Crystal & Symmetry & Case & Theory & Crystallographic density D_x [g/cm^3] & Volumetric strain with respect to the ideal crystal with an equal number of sites (error bar of at least 0.5 percentage points) [%] \\
\hline
HfN & Fm-3m & randomly placed Ti atoms on Hf sites, 2.9 per 100 lattice sites, or 6% of the Hf sites & GGA-PBEsol & 13.7 & -0.8 \\